Calculated properties

crystal  symmetry  method  real relative permittivity (n² − k²) at 633 nm  imaginary part of the dielectric constant at a wavelength of 633 nm
KPt<sub>4</sub>Ge<sub>4</sub>  I422  r2SCAN meta-GGA  18  15
Ca<sub>4</sub>AsP<sub>2</sub>  I-42d  r2SCAN meta-GGA  4.8  0.33
La<sub>2</sub>PtAgZn  P2<sub>1</sub>/m  r2SCAN meta-GGA  -5.9  15
SeBr<sub>2</sub>Cl<sub>3</sub>F<sub>6</sub>  C2/m  r²SCAN+rVV10  -2.2  2.9
Ca3MgRh  C2/m  r2SCAN meta-GGA  -6.1  8.3
antiperovskite Yb<sub>3</sub>SnO  -  r2SCAN meta-GGA  5.3  11
Mg<sub>7</sub>Sn<sub>5</sub>  C2/m  r2SCAN meta-GGA  16  18
BaIrCuGa<sub>2</sub>  P4/mmm  r2SCAN meta-GGA  13  10
Sr<sub>2</sub>TiRh<sub>4</sub>As<sub>3</sub>  P-4m2  r2SCAN meta-GGA  4.8  16
Ni<sub>5</sub>GaP  P4/mmm  r2SCAN meta-GGA  -8.0  20
NaAg<sub>4</sub>Br<sub>6</sub>  Amm2  r²SCAN+rVV10  2.6  0.19
TaRhPd  Cmcm  r2SCAN meta-GGA  16  26